Computed values

iridium monosilicide in Pnma, Ir excess of 0.2 at.%
functional: RPBE + transition-state theory with r2SCAN vibrations
remark: the same calculation in r2SCAN missed its lab check on diffusion in compounds; the perfect crystal would probably distort at 0 K; a lower path may exist; the crystal distorts easily, so it may depend on the cell; may not be converged with the cell's size
E$_a$(D$_f$.u., ∥ a, 300 °C) for net transport of whole formula units, non-tracer: 2.27 eV
common logarithm of the a-axis net-transport diffusivity (not the tracer value) of whole formula units in cm²/s at 100 °C: -36.3
common logarithm of the a-axis net-transport diffusivity (not the tracer value) of whole formula units in cm²/s at 300 °C: -25.6
common logarithm of the a-axis net-transport diffusivity (not the tracer value) of whole formula units in cm²/s at 400 °C: -22.6

gas-phase NH$_3$ activation by Pt(CH$_2$CHCH$_2$)$_2$ through oxidative addition to yield PtH(CH$_2$CHCH$_2$)$_2$(NH$_2$)
functional: CCSD(T)//ωB97X-D3(BJ)
remark: the same calculation in ωB97M-V missed its lab check on transition metals' reaction enthalpies
H(products) − H(reactants) at 298 K: 117.1 kJ mol⁻¹

Zn atom inserted into amorphous Si$_4$O$_5$N$_2$, net charge +2, Fermi energy at midgap, cell average over ground-state sites
functional: DD-PBE0 on r2SCAN geometries
remark: not checked against measurements; a learned potential made the glass
dissolution energy with respect to a free Zn atom: 0.43 eV

the gas-phase reaction Al(CH3)F2 → Al(CH3)F + F
functional: a collision-limit estimate on PBE0-D3(BJ) with Lindemann falloff
remark: not checked against measurements
log10 of the upper-bound first-order rate constant (s⁻¹) at 300 °C under 100 Pa of N$_2$: -40.5

hexagonal 4H polymorph of PbHfO$_3$, relaxed to zero stress
functional: HSE06 on r2SCAN+rVV10 geometries
remark: not checked against measurements; the 4H hexagonal cell's phonons weren't tested
energy difference ΔE relative to the perovskite structure: 302.6 meV per formula unit

hydroxylated rutile SnO2(110), with 4.7 terminal OH and 4.7 bridging OH per nm², after replacing 0.8 OH per nm² by Cl, reaction OH(surface) + 1/2 Cl2(g) → Cl(surface) + 1/2 O2(g) + 1/2 H2(g), surface area of 1.29 nm² per cell
functional: rev-vdW-DF2//r2SCAN+rVV10
remark: not checked against measurements; sensitive to the slab's thickness
average ΔE of reaction over the coverage range from zero to the present coverage: 1.21 eV

gas-phase reaction SnH3Et → SnH2 + C2H6
functional: r2SCAN-D4//PBE0-D3(BJ)
remark: not checked against measurements
enthalpy of activation, ΔH‡, at T = 298 K for one step: 200.0 kJ mol⁻¹

HCl* → Cl* + H* on Si-terminated TiSi$_2$(111) in the C54 structure
functional: rev-vdW-DF2
r(Cl···H) of the scissile bond in the transition structure: 1.44 Å
magnitude of the imaginary vibrational wavenumber at the saddle point, slab kept rigid: 84 cm⁻¹
net adsorbate charge at the transition state from Bader analysis: -0.26 e
E$_{ZPE}$(TS) − E$_{ZPE}$(IS): -0.05 eV